| formula | system | theory | remark | ⁷³Ge A-tensor principal component with the smallest absolute value [MHz] | ⁷³Ge hyperfine principal value A2 (ordered by magnitude) [MHz] | principal component of A(⁷³Ge) with the largest absolute value [MHz] |
|---|---|---|---|---|---|---|
| germanium (Ge) | sulfur-vacancy complex, at the measured lattice, charge -1, spin 1/2, about Cs symmetry, nucleus: Ge with 3 Ge at 2.48 to 2.53 Å, with the most spin, mean of 2 alike | HSE06 | probably depends on the cell's size; sensitive to the k-mesh; the isotropic part lacks core polarization | -180 | -182 | -201 |